compound	space group	case	theory	result
CoPSe	#29	(010) facet, 11.1 Å thick film	r2SCAN+rVV10	surface energy 1.06 J m-2
YCu3Ga2	#194	neutral copper vacancy (7-fold site), 36-atom host supercell	r2SCAN+SOC	density of states within about 0.4 eV of the Fermi energy 0.421 states/eV per atom